Calculated properties

ordered Hf0.5Ti0.5Br1.5Cl1.5 (P31m, no. 157), 1 + 1 superlattice | rev-vdW-DF2 (remark: doubtful: the k-mesh, or the interpolation on it, may be too coarse) | spin polarization near the Fermi level 49.50 % | highest spin magnetic moment among all atomic sites 0.505 μB
Mn2PtNi3 (P4/mmm) | DFT (PBEsol) | spin polarization near the Fermi level 17.91 % | highest spin magnetic moment among all atomic sites 3.168 μB
ordered Hf0.5Ti0.5I2.5Br0.5 (Amm2, no. 38), 2 + 2 superlattice | r2SCAN+D3(BJ) (remark: doubtful: the k-mesh, or the interpolation on it, may be too coarse) | spin polarization near the Fermi level 56.27 % | highest spin magnetic moment among all atomic sites 0.485 μB
Fe2MnSi (Fm-3m, no. 225) | DFT (LDA) (remark: doubtful: the average over energy may be far from the value at the Fermi level itself, and can even change the other way) | spin polarization near the Fermi level 77.92 %
Ga2Mn2Se5, sheet, two layers, parallel, Se over Ga | rVV10 (remark: doubtful) | spin polarization near the Fermi level -0.81 %
NiCoPtIr3 (Pm, no. 6), 1 + 1 superlattice | hybrid DFT (HSE06) (remark: doubtful: the cells may be in different spin or electronic states, so their differences needn't come from the stated change) | spin polarization near the Fermi level 1.43 % | highest spin magnetic moment among all atomic sites 2.396 μB
CoFeMn4Ge2 (P-4m2, no. 115), 1 + 1 superlattice | optB86b-vdW (remark: doubtful: the average over energy may be far from the value at the Fermi level itself, and can even change the other way) | spin polarization near the Fermi level 59.00 %
CrTiLiNaSe4 (P2, no. 3), 2 + 2 superlattice | DFT (r2SCAN) | spin polarization near the Fermi level 97.16 % | highest spin magnetic moment among all atomic sites 3.322 μB